DFT results

| Crystal | Symmetry | Case | Method | Remark | Result |
|---|---|---|---|---|---|
| Ba2 In5 P5 | Pnma | substitutional N impurity at the P site (N_P), 4c site (0.38, 0.25, 0.51), most favorable growth conditions for this defect | r2SCAN+rVV10 with HSE06 band edges | - | formation energy with Fermi level in mid gap 1.83 eV |
| Hg1 Se1 Sn1(0001) slab | P3m1 | outermost layer half a plane of Hg, subsurface Se | r2SCAN+rVV10 | - | work function 5.4 eV |
| hexagonal La₂O₃ | P3̄m1 | N in an interstitial position (Nᵢ) | HSE06 | further charges may be stable | transition level above valence band (0/-1) 2.51 eV; transition level below conduction band (0/-1) 2.77 eV; transition level above valence band (-1/-3) 3.65 eV; transition level below conduction band (-1/-3) 1.63 eV |
| Ag1 Ge1 O5 Sb1 | C2/c | substitutional Si impurity at the Sb site (Si_Sb) | HSE06 | further charges may be stable | transition level above valence band (0/-1) 0.62 eV; transition level below conduction band (0/-1) 1.48 eV |
| C₈H₈BF₂LiN₂O₄(100) slab | P2₁/m | outermost layer F (out of C₂F), subsurface B, O₂F, 2 C, 2 H, 2 O, 2 H, 2 H, 2 C, Li, 2 C (out of C₂F) and C₂H₂ | r2SCAN+rVV10 | - | outer atoms move out from slab middle (F) -0.01 Å |
| diamond cubic Si | Fd-3m | Pt on Si's site next to interstitial Na | HSE06 | - | transition level above valence band (+2/+1) 0.04 eV; transition level below conduction band (+2/+1) 1.10 eV; transition level above valence band (+1/0) 0.52 eV; transition level below conduction band (+1/0) 0.62 eV; transition level above valence band (0/-1) 0.85 eV; transition level below conduction band (0/-1) 0.29 eV |
| CsAu2F7 | C2/c | F vacancy, site 8f at 0.13 0.03 0.05 | r2SCAN with HSE06 band edges | - | unpaired electrons (charge +1) 0.00; unpaired electrons (charge 0) 1; unpaired electrons (charge -1) 0.00 |
| Bi(HSeO3)(SeO3) | Cc | H vacancy | r2SCAN+rVV10 with HSE06 band edges | further charges may be stable | unpaired electrons (charge +1) 0.00; unpaired electrons (charge 0) 1; unpaired electrons (charge -1) 0.00 |
| brannerite-type MgV2O6 | C2/m | (010) surface, ending in MgV2O6 over MgV2O6, from the bulk band edges | HSE06 | - | ionization energy 8.2 eV |
| Mg1 Te2 Zn1 | I4̄2d | vacant Zn site (Va_Zn), at the defect's most favorable μ limit | r2SCAN+rVV10 with HSE06 band edges | further charges may be stable | formation energy with Fermi level in mid gap 0.85 eV |
| Co1 Ga1 Pr1(001) slab | Pnma | outermost layer Pr, subsurface Ga | r2SCAN | - | tensile surface stress averaged over directions 1.7 N/m |
| Mn2GeS4 | Pnma | (110) surface, ending in 2 S over GeS2, from the bulk band edges | r2SCAN | - | ionization energy 5.6 eV |